[PET-OMAD-S (machine-learned potential)] tetragonal VZr₂Si₂ (#127): min. optical phonon freq. at Γ (imag. as negative) = 86.74 cm⁻¹
[GGA-PBEsol] AgC5N6H3 (P21/c), -1.2% uniaxial strain along [001]: min. optical phonon freq. at Γ (imag. as negative) = 20.76 cm⁻¹, direction-averaged optical dielectric constant = 4.052, mean long-wavelength refractive index = 2.013
[SG4] tetragonal InOsHf₂ (#123): min. optical phonon freq. at Γ (imag. as negative) = 69.89 cm⁻¹
[PET-OMat-S (machine-learned potential)] hexagonal Zr₆NbSc (#187): min. optical phonon freq. at Γ (imag. as negative) = 62.89 cm⁻¹
[SevenNet-0 (machine-learned potential)] rhombohedral Li₄CaSb₂ (#166): min. optical phonon freq. at Γ (imag. as negative) = 55.52 cm⁻¹
[HSE06] orthorhombic FeRuIrMgC (#47) (remark: not the ground state): min. optical phonon freq. at Γ (imag. as negative) = 134.5 cm⁻¹
[PET-MAD-S 1.6 (machine-learned potential)] Zr2TiBi (Cmcm) (remark: doubtful: it relaxed to a cell whose proportions differ from the given one's by over 8%): min. optical phonon freq. at Γ (imag. as negative) = 43.52 cm⁻¹
[PET-OMat-S (machine-learned potential)] trigonal NiCo₈MoTa₂ (#156): min. optical phonon freq. at Γ (imag. as negative) = -41.55 cm⁻¹